Crystal; System; Method; Result
Si(111) whose top-layer Si atoms each carry one H; etch step (*Si)3SiF + H2O(g) → (*Si)2SiF(OH) + *SiH (H2O breaking the Si-Si back bond), 1.15 nm² supercell; r²SCAN+rVV10; "ZPVE correction to the activation barrier from the adsorbed state -0.12 eV; ZPE correction to E_TS (referenced to separated reactants) -0.06 eV; ZPE contribution to the adsorption energy of the unreacted adsorbed state 0.05 eV; ΔZPE of reaction (separated reactants → product) 0.02 eV"
α-cristobalite SiO2(101) at a single-silanol coverage of 4.9 groups/nm²; "etch step (*O)2SiF2 + CH2F2(g) → (*O)SiF3 + *OCH2F (CH2F2 breaking the Si-O back bond; once the site has reacted with 1 HF), cell area 1.63 nm²"; r²SCAN+rVV10; "change in zero-point energy from the adsorbed reactant to the transition state -0.05 eV; zero-point vibrational energy (ZPVE) contribution to the transition state energy relative to isolated reactants -0.03 eV; ZPE(adsorbed reactant state) − ZPE(separated reactants) 0.02 eV; ΔZPE of reaction, from isolated reactants to product 0.07 eV"